Computed values

* dissociative ionization of gaseous CdH by electron impact to give Cd + H⁺ + 2 e⁻: r²SCAN-D4//ωB97X-D3(BJ) (remark: not checked against measurements) thermochemical threshold at 0 K 14.52 eV
* gas-phase ion-pair formation e⁻ + TiCl(NMe2) → Ti(NMe2)⁺ + Cl⁻ + e⁻: PBE0-D3(BJ)//ωB97X-D3(BJ) (remark: not checked against measurements) thermochemical threshold at 0 K 7.45 eV
* electron-induced heterolytic cleavage of gas-phase SbS into the Sb cation and the S anion: PBE0-D3(BJ)//ωB97X-D3(BJ) (remark: not checked against measurements; an atom's spin-orbit lowering may be too small) thermochemical threshold at 0 K 10.32 eV
* gas-phase dissociative electron attachment e⁻ + AsEt3 → AsEt2⁻ + C2H5: PBE0-D3(BJ)//ωB97X-D3(BJ) (remark: not checked against measurements) thermochemical threshold at 0 K 1.82 eV
* dipolar dissociation (DD) channel e⁻ + InBr2I → Br⁻ + [InBrI]⁺ + e⁻ (gas phase): ωB97M-V//ωB97X-D3(BJ) (remark: not checked against measurements) thermochemical threshold at 0 K 7.44 eV
* gas-phase ion-pair formation e⁻ + AlCl2(OEt) → AlCl2⁻ + OEt⁺ (rearranged) + e⁻: B2GP-PLYP-D3(BJ)//ωB97X-D3(BJ) (remark: not checked against measurements) thermochemical threshold at 0 K 8.89 eV
* gas-phase dissociative electron attachment e⁻ + GaHEt → GaEt + H⁻: B2GP-PLYP-D3(BJ)//ωB97X-D3(BJ) (remark: not checked against measurements) thermochemical threshold at 0 K 1.09 eV
* the gas-phase dissociative ionization e⁻ + WO2Cl2 → WOCl2 + O⁺ + 2 e⁻: ωB97M-V//ωB97X-D3(BJ) (remark: not checked against measurements; a ground state's spin is unsure) thermochemical threshold at 0 K 20.64 eV
* the gas-phase dissociative electron attachment e⁻ + MeCN → CN + CH3⁻, parent molecule: acetonitrile: ωB97M-V//ωB97X-D3(BJ) (remark: not checked against measurements) thermochemical threshold at 0 K 5.48 eV
* gas-phase dissociative electron attachment e⁻ + Et2S → CH3CHSCH2CH3 + H⁻, parent molecule: diethyl sulfide: PBE0-D3(BJ)//ωB97X-D3(BJ) (remark: not checked against measurements) thermochemical threshold at 0 K 3.14 eV
* gas-phase dissociative electron attachment e⁻ + GeMe(vinyl) → GeMe + C2H3⁻: CCSD(T)//ωB97X-D3(BJ) (remark: not checked against measurements) thermochemical threshold at 0 K 2.54 eV
* electron-impact cracking of AlCl3(CO) gas to AlCl2(CO)⁺ + Cl + 2e⁻: ωB97M-V//ωB97X-D3(BJ) (remark: not checked against measurements) thermochemical threshold at 0 K 12.09 eV
* electron-impact cracking of NiCl2 gas to NiCl⁺ + Cl + 2e⁻: B2GP-PLYP-D3(BJ)//ωB97X-D3(BJ) (remark: not checked against measurements) thermochemical threshold at 0 K 12.98 eV
* the gas-phase dissociative electron attachment e⁻ + Rh(thd)(CO)2 → Rh(thd)(CO)⁻ + CO, thd: 2,2,6,6-tetramethyl-3,5-heptanedionato: B2GP-PLYP-D3(BJ)//ωB97X-D3(BJ) (remark: not checked against measurements) thermochemical threshold at 0 K 0.61 eV
* the gas-phase dissociative ionization e⁻ + SiOCl2 → SiCl2⁺ + O + 2 e⁻: ωB97M-V//ωB97X-D3(BJ) (remark: not checked against measurements) thermochemical threshold at 0 K 14.97 eV
* gas-phase ion-pair formation e⁻ + ZnEt2 → ZnEt⁻ + C2H5⁺ + e⁻: CCSD(T)//ωB97X-D3(BJ) (remark: not checked against measurements) thermochemical threshold at 0 K 10.19 eV
* gas-phase dissociative electron attachment e⁻ + PdCpF → PdCp + F⁻: PBE0-D3(BJ)//ωB97X-D3(BJ) (remark: not checked against measurements; a ground state's spin is unsure; a structure keeps a stray imaginary mode) thermochemical threshold at 0 K 0.50 eV
* the gas-phase dissociative electron attachment e⁻ + TiCp2Me2 → TiCp2Me + CH3⁻: ωB97M-V//ωB97X-D3(BJ) (remark: not checked against measurements) thermochemical threshold at 0 K 1.59 eV
* dissociative attachment process e + CFCl2 → F + CCl2⁻ in the gas phase: CCSD(T)//ωB97X-D3(BJ) (remark: not checked against measurements) thermochemical threshold at 0 K 2.51 eV
* the gas-phase dissociative electron attachment e⁻ + SnMe3(NHMe) → SnMe3⁻ + NHMe: PBE0-D3(BJ)//ωB97X-D3(BJ) (remark: not checked against measurements) thermochemical threshold at 0 K 1.35 eV
* gas-phase ion-pair formation e⁻ + Al(OMe) → Al⁺ + OCH3⁻ + e⁻: PBE0-D3(BJ)//ωB97X-D3(BJ) (remark: not checked against measurements) thermochemical threshold at 0 K 9.50 eV
* the gas-phase dissociative ionization e⁻ + BH2(NH3) → BH2⁺ + NH3 + 2 e⁻: B2GP-PLYP-D3(BJ)//ωB97X-D3(BJ) (remark: not checked against measurements) thermochemical threshold at 0 K 9.44 eV
* gas-phase ion-pair formation e⁻ + RhCp(CO)(NMe3) → Rh(CO)(NMe3)⁺ + Cp⁻ + e⁻: r²SCAN-D4//ωB97X-D3(BJ) (remark: not checked against measurements; a ground state's spin is unsure) thermochemical threshold at 0 K 7.98 eV
* dipolar dissociation (DD) channel e⁻ + SnH2F2 → F⁻ + [SnH2F]⁺ + e⁻ (gas phase): CCSD(T)//ωB97X-D3(BJ) (remark: not checked against measurements) thermochemical threshold at 0 K 9.83 eV
* the gas-phase dissociative electron attachment e⁻ + HCHO → CH2⁻ + O: B2GP-PLYP-D3(BJ)//ωB97X-D3(BJ) (remark: not checked against measurements) thermochemical threshold at 0 K 7.00 eV
* dipolar dissociation (DD) channel e⁻ + BH2(NCO) → H⁻ + [BH(NCO)]⁺ + e⁻ (gas phase): ωB97M-V//ωB97X-D3(BJ) (remark: not checked against measurements) thermochemical threshold at 0 K 10.46 eV
* gas-phase ion-pair formation e⁻ + SiCl3(Me-amd) → SiCl2(Me-amd)⁺ + Cl⁻ + e⁻, Me-amd: N,N'-dimethylacetamidinato: PBE0-D3(BJ)//ωB97X-D3(BJ) (remark: not checked against measurements) thermochemical threshold at 0 K 5.91 eV
* gas-phase dissociative electron attachment e⁻ + Ir(Me-amd)(cod) → Ir(cod)⁻ + Me-amd, Me-amd: N,N'-dimethylacetamidinato, cod: 1,5-cyclooctadiene: B2GP-PLYP-D3(BJ)//ωB97X-D3(BJ) (remark: not checked against measurements) thermochemical threshold at 0 K 4.65 eV
* dissociative electron capture by gaseous C2F3Cl to give CF2CCl + F⁻, parent molecule: chlorotrifluoroethylene: CCSD(T)//ωB97X-D3(BJ) (remark: not checked against measurements) thermochemical threshold at 0 K 1.69 eV
* gas-phase dissociative electron attachment e⁻ + SH(NEt2) → S(NEt2) + H⁻: PBE0-D3(BJ)//ωB97X-D3(BJ) (remark: not checked against measurements) thermochemical threshold at 0 K 2.18 eV
* gas-phase dissociative electron attachment e⁻ + Ta(vinyl)F4 → Ta(vinyl)F3 + F⁻: B2GP-PLYP-D3(BJ)//ωB97X-D3(BJ) (remark: not checked against measurements) thermochemical threshold at 0 K 2.78 eV
* gas-phase ion-pair formation e⁻ + SiF(NMe2)2 → SiF(NMe2)⁺ + NMe2⁻ + e⁻: r²SCAN-D4//ωB97X-D3(BJ) (remark: not checked against measurements) thermochemical threshold at 0 K 10.14 eV